Simulation summary

At the HISS level, Ti₂CSi MAX phase shows a calculated band gap of 0.0 eV.